PBEsol run on Ti2Co (No. 139) finished: lowest zone-center optical phonon frequency (negative if imaginary) = 189.1 cm-1
SevenNet-0 (machine-learned potential) run on V5Pt (No. 65), lattice parameters set to V5Ni values finished: lowest zone-center optical phonon frequency (negative if imaginary) = 39.34 cm-1
PBEsol run on NbPdS2 (No. 166) finished: lowest zone-center optical phonon frequency (negative if imaginary) = 88.01 cm-1, phonon contribution to the basal-plane electrical resistivity at room temperature = 33.27 micro-ohm cm, c-axis electron-phonon resistivity at room temperature = 119.4 micro-ohm cm, total EPC strength λ = 0.473, electron mean free path at room temperature = 5.372 nm
r2SCAN run on RuWO4 (I41md) finished: lowest zone-center optical phonon frequency (negative if imaginary) = 138.9 cm-1
PBEsol+U run on LiZnSbO4 (No. 82) finished: lowest zone-center optical phonon frequency (negative if imaginary) = 145.9 cm-1
rigid-ion Morse (force field) run on rutile GeO2 (P42/mnm) finished: lowest zone-center optical phonon frequency (negative if imaginary) = 217.8 cm-1
SevenNet-0 (machine-learned potential) run on Zn2PbO4 (No. 227) finished: lowest zone-center optical phonon frequency (negative if imaginary) = 91.40 cm-1
MACE-MPA-0 (machine-learned potential) run on MoMn2Al (Fm-3m), -4.5% biaxial strain in the (001) plane finished: lowest zone-center optical phonon frequency (negative if imaginary) = 186.8 cm-1
MACE-MPA-0 (machine-learned potential) run on K2H6GeO6 (No. 148) finished: lowest zone-center optical phonon frequency (negative if imaginary) = 86.08 cm-1
PBEsol run on chalcopyrite copper aluminium disulphide finished: lowest zone-center optical phonon frequency (negative if imaginary) = 81.56 cm-1, average κ_L at room temperature = 7.738 W/mK, lattice thermal conductivity perpendicular to the c axis at room temperature = 7.728 W/mK, c-axis component of the lattice thermal conductivity tensor at room temperature = 7.757 W/mK, mean κ_lat of the monoisotopic crystal at room temperature = 7.768 W/mK
PBEsol run on In2Al3N5 (No. 119), lattice parameters set to In2Ga3N5 values finished: lowest zone-center optical phonon frequency (negative if imaginary) = 90.35 cm-1
r2SCAN run on SnGe5Si2 (No. 156) (remark: metallic, and in good metals electrons carry most of the heat; the lattice part leaves out scattering by electrons, so may be too high) finished: lowest zone-center optical phonon frequency (negative if imaginary) = 45.91 cm-1, average κ_L at room temperature = 29.24 W/mK, lattice thermal conductivity perpendicular to the c axis at room temperature = 34.78 W/mK, c-axis component of the lattice thermal conductivity tensor at room temperature = 18.16 W/mK, mean κ_lat of the monoisotopic crystal at room temperature = 32.55 W/mK